cesium hexafluorogermanate in Fm-3m by LDA => theoretical min. direct gap 6.542 eV